Computed values

Within MS-PBEl, ZnZr₅ in P4/mmm is found to have a ΔHf of -0.08 eV atom⁻¹. LiO₆OsY₂ in P2₁/c was studied in PBEsol (remark: doubtful: the gap is so narrow that the bands may be crossed or inverted), where its calculated band gap Eg equals 0.09 eV. Bi₂CaHfO₆ in R3 was studied in mBJ, where its calculated minimum vertical band gap equals 4.184 eV. Cd₅FeZr₆ in Immm (P = 4 GPa) was studied in OFR2, where its density of states N(E) averaged over approximately EF ± 0.4 eV equals 0.743 states/eV per atom. Within CHGNet 0.3.0 (machine-learned potential), ordered MgNi₅As₁.₅P₀.₅ in C2 (+3% biaxial strain parallel to (010), zero out-of-plane strain) is found to have an energy difference ΔE with respect to the unstrained lattice of 17.74 meV atom⁻¹ and an average in-plane stress (σxx + σyy)/2 (tensile > 0) of 6.586 GPa. NiSbV in Pnma (constrained to the VNiAs lattice) was studied in PBEsol+DMFT, where its maximum PM-phase persistent d-shell moment equals 0.507 Bohr magnetons, its maximum short-time (τ = 0) d-shell moment equals 2.000 Bohr magnetons and its quasiparticle mass renormalization equals 1.498. Within BEEF-vdW, PdBr2 in Pa-3 is found to have a density of states N(E) averaged over approximately EF ± 0.4 eV of 0.717 states/eV per atom, an elastic stiffness constant C11 of 45.34 GPa, an elastic stiffness constant C12 of 56.85 GPa and an elastic stiffness constant C44 of 9.31 GPa. C10H10FeN4O10 in P-1 was studied in r2SCAN (remark: doubtful), where its electron effective mass equals 5.40 m0. AgCrF₂Te in P4/mmm (++− spin pattern) was studied in r2SCAN, where its total magnetic moment per atom equals 0.23 μ_B/atom. Within HSE12, Cs₂NiRhS₄ in P2/c (-1% [010] uniaxial strain) is found to have a V/N of 22.1 Å³ per atom. NbS₆SnTi in P3m1 was studied in rev-vdW-DF2, where its V/N equals 20.3 Å³ per atom. BrCu₃I₂ in Imm2 was studied in r2SCAN, where its V/N equals 25.7 Å³ per atom. Within vdW-DF3-opt1, Tl2WBr6 in Fm-3m (-1% biaxial strain in the (111) plane) is found to have a density of states N(E) averaged over approximately EF ± 0.2 eV of 0.983 states/eV per atom, an energy difference ΔE with respect to the unstrained lattice of 0.911 meV atom⁻¹ and an average in-plane stress (σxx + σyy)/2 (tensile > 0) of -0.547 GPa. Within EAM (force field), CoNi₇Pd₃Pt in Pmm2 is found to have a V/N of 12.3 Å³ per atom. CCrGaZr in P3m1 was studied in r2SCAN, where its V/N equals 14.4 Å³ per atom. NaBaAgTiS4 in I-4 was studied in SCAN+rVV10, where its ΔHf equals -1.53 eV atom⁻¹.